Calculated properties

r²SCAN+rVV10 gives a freestanding 10-cation-layer (010) slab cleaved from bulk C2/m β-Ga2O3 (indexed on a 12.2 × 3.0 × 5.8 Å cell, with 3 × (O replaced by NH) on each face per 69 Å² cell) (remark: not checked against measurements) an ECN of cation layer 1 from each surface, averaged over the two sides of 3.7, an ECN of cation layer 2 from each surface, averaged over the two sides of 4.4, an ECN of cation layer 3 from each surface, averaged over the two sides of 4.9, an ECN of cation layer 4 from each surface, averaged over the two sides of 4.9 and an ECN of cation layer 5 from each surface, averaged over the two sides of 4.9.
r²SCAN+rVV10 predicts that an unsupported (11-20) nanosheet of 7 cation layers taken from the wurtzite polymorph of GaN (P6_3mc) (bare) (remark: not checked against measurements) has an ECN of cation layer 1 from each surface, averaged over the two sides of 3.0, an ECN of cation layer 2 from each surface, averaged over the two sides of 4.0, an ECN of cation layer 3 from each surface, averaged over the two sides of 4.0 and an ECN of cation layer 4 from each surface, averaged over the two sides of 4.0.
r²SCAN+rVV10 predicts that a substrate-free Hf0.5Zr0.5O2 film 5 cation layers thick, cut parallel to the (-111) plane of the monoclinic P21/c crystal (Hf and Zr in alternate planes, with 1 HF taken up on each face per 44 Å² cell) (remark: not checked against measurements; sensitive to the arrangement of H) has an effective coordination number (ECN) in cation layer 1, counting from the face with higher E_vac of 6.2, an effective coordination number (ECN) in cation layer 2, counting from the face with higher E_vac of 6.8, an effective coordination number (ECN) in cation layer 3, counting from the face with higher E_vac of 6.7, an effective coordination number (ECN) in cation layer 4, counting from the face with higher E_vac of 6.8 and an effective coordination number (ECN) in cation layer 5, counting from the face with higher E_vac of 6.2.
r²SCAN+rVV10 predicts that a substrate-free HfO2 film with a thickness of 8 cation layers, cut parallel to the (011) plane of the polar Pca21 crystal (polar axis c, with 3 H2O taken up on each face and 1 × (H⁺ taken off on the positive face and H⁺ added on the negative face) per 37 Å² cell) (remark: not checked against measurements) has a layer-resolved ECoN, cation layer 1 from the positive (P+) polar surface of 6.4, a layer-resolved ECoN, cation layer 2 from the positive (P+) polar surface of 6.9, a layer-resolved ECoN, cation layer 3 from the positive (P+) polar surface of 6.8, a layer-resolved ECoN, cation layer 4 from the positive (P+) polar surface of 6.8, a layer-resolved ECoN, cation layer 5 from the positive (P+) polar surface of 6.8 and a layer-resolved ECoN, cation layer 6 from the positive (P+) polar surface of 6.8.
r²SCAN+rVV10 predicts that a freestanding ZrO2 membrane with (110) faces and 8 cation layers, derived from the cubic Fm-3m polymorph (with 3 H2O taken up on each face per 36 Å² cell) (remark: not checked against measurements; the film left that phase as it relaxed, and what it became depends on the search) has an ECN of cation layer 1 from each surface, averaged over the two sides of 5.9, an ECN of cation layer 2 from each surface, averaged over the two sides of 6.4, an ECN of cation layer 3 from each surface, averaged over the two sides of 6.4 and an ECN of cation layer 4 from each surface, averaged over the two sides of 6.4.
r²SCAN+rVV10 predicts that a theta-Al2O3 (001) slab model (space group C2/m, 6 cation layers, no substrate) (indexed on a 11.8 × 2.9 × 5.6 Å cell, 2×1 cell, with 1 NH3 taken up on each face per 34 Å² cell) (remark: not checked against measurements) has an ECN of cation layer 1 from each surface, averaged over the two sides of 4.7, an ECN of cation layer 2 from each surface, averaged over the two sides of 4.9 and an ECN of cation layer 3 from each surface, averaged over the two sides of 4.9.
r²SCAN+rVV10 predicts that a substrate-free film of 8 cation planes cut parallel to (100) from a halite-type MgO crystal (Fm-3m) (2×2 cell, with 2 HF taken up on each face per 35 Å² cell) (remark: not checked against measurements) has an ECN of cation layer 1 from each surface, averaged over the two sides of 5.2, an ECN of cation layer 2 from each surface, averaged over the two sides of 6.0, an ECN of cation layer 3 from each surface, averaged over the two sides of 6.0 and an ECN of cation layer 4 from each surface, averaged over the two sides of 6.0.
r²SCAN+rVV10 gives an unsupported 2-cation-layer slab model of the brookite TiO2 (210) surface (indexed on a 9.2 × 5.4 × 5.1 Å cell, bare) (remark: not checked against measurements) an ECN of cation layer 1 from each surface, averaged over the two sides of 5.0.
r²SCAN+rVV10 gives a free-standing (0001) film of 4 cation layers cut from hexagonal (P-3m1) La2O3 (indexed on a 3.9 × 3.9 × 6.1 Å cell, at +2% biaxial strain, bare) (remark: not checked against measurements) an ECN of cation layer 1 from each surface, averaged over the two sides of 5.0 and an ECN of cation layer 2 from each surface, averaged over the two sides of 6.1.
r²SCAN+rVV10 gives a free-standing (110) film of 5 cation layers cut from zinc blende (F-43m) AlN (indexed on a 4.4 × 4.4 × 4.4 Å cell, bare) (remark: not checked against measurements) an ECN of cation layer 1 from each surface, averaged over the two sides of 3.0, an ECN of cation layer 2 from each surface, averaged over the two sides of 4.0 and an ECN of cation layer 3 from each surface, averaged over the two sides of 4.0.